Computed values

r²SCAN run on RbLiO6 [C2/m] finished: density of states within about 0.2 eV of the Fermi level = 1.387 states/eV per atom
HSE12 run on TiTaIrNi₅ [Pmm2, no. 25], -1% biaxial strain in the (010) plane finished: volume = 12.0 Å³ per atom